First-principles data

- amorphous form of InGaZnO₄, O atom (bonded to 1 In, 1 Ga and 1 Zn at 1.84 to 2.09 Å), melt-quench model no. 2, without defects: r²SCAN (remark: such values missed their lab check; a learned potential made the glass) NQCC C_Q for ¹⁷O 3.93 MHz, EFG asymmetry parameter η 0.14
- F on O's site in amorphous In-Ga-Zn oxide (In:Ga:Zn = 2:1:3), at an O site originally bonded to Ga at 1.89 Å, In at 2.09 Å, In at 2.19 Å: HSE06 (relaxed in HSE06) (remark: a learned potential made the glass; not checked against measurements; one site in one model; may include the glass's own relaxation; includes a lasting rearrangement of the glass) trap depth Ec − Et (+1/-1) -1.35 eV